DFT results

OH_ads on platinum (111) by rev-vdW-DF2 → shortest bond from adsorbate O to surface Pt 2.15 Å, O-H bond length within the adsorbate 0.98 Å